SevenNet-l3i5 (machine-learned potential) gives Na3Mg4Y [P4/mmm] (remark: without LO-TO splitting) a highest zone-center phonon of 170 cm-1. r²SCAN gives SnGe [P6$_{3}$mc, #186] (remark: without LO-TO splitting) a highest zone-center phonon of 239 cm-1. GGA-PBEsol gives BaPd3Ge [Imma] (remark: without LO-TO splitting) a highest zone-center phonon of 283 cm-1. GGA-PBEsol predicts that La$_{2}$Ni$_{3}$Pd$_{4}$ [Fmmm, #69] (remark: without LO-TO splitting) has a highest zone-center phonon of 241 cm-1. PET-OMAD-S (machine-learned potential) predicts that Ta$_{5}$Pb$_{2}$C$_{3}$ [R$\bar{3}$m, #166] (remark: without LO-TO splitting) has a highest zone-center phonon of 656 cm-1. PET-OMat-S (machine-learned potential) gives MnFe$_{4}$Pd$_{2}$Ni [P4/mmm, #123] (remark: without LO-TO splitting) a highest zone-center phonon of 259 cm-1. PET-OMat-S (machine-learned potential) gives Tm$_{2}$PdPtBi$_{2}$ [P$\bar{4}$m2, #115] (remark: without LO-TO splitting) a highest zone-center phonon of 139 cm-1. PET-OMat-S (machine-learned potential) gives Rb$_{3}$VSeTe$_{3}$ [R3m, #160] (remark: without LO-TO splitting) a highest zone-center phonon of 368 cm-1. MACE-MPA-0 (machine-learned potential) gives CaSnCl$_{6}$ [P312, #149] (remark: without LO-TO splitting) a highest zone-center phonon of 299 cm-1. SevenNet-0 (machine-learned potential) predicts that Fe$_{5}$Ru$_{4}$Si$_{3}$ [Imm2, #44] (remark: without LO-TO splitting) has a highest zone-center phonon of 355 cm-1. GGA-PBEsol gives MgAg$_{2}$SiTe$_{4}$ [I$\bar{4}$2m, #121] (remark: without LO-TO splitting) a highest zone-center phonon of 348 cm-1. optPBE-vdW gives Ta$_{2}$WAl [P4/mmm, #123] (remark: without LO-TO splitting) a highest zone-center phonon of 293 cm-1. PET-OMat-S (machine-learned potential) predicts that PbCd$_{3}$SeTe$_{3}$ [Pmm2, #25] (remark: without LO-TO splitting) has a highest zone-center phonon of 148 cm-1. r²SCAN gives Sc2CoAl [P4/mmm] (remark: without LO-TO splitting) a highest zone-center phonon of 291 cm-1. SevenNet-0 (machine-learned potential) gives HgIrF$_{6}$ [R$\bar{3}$, #148] (remark: without LO-TO splitting) a highest zone-center phonon of 534 cm-1. rigid-ion Morse (force field) gives tetragonal CaTiO3 [I4/mcm] (+1.5% uniaxial strain along [110]) (remark: without LO-TO splitting) a highest zone-center phonon of 894 cm-1.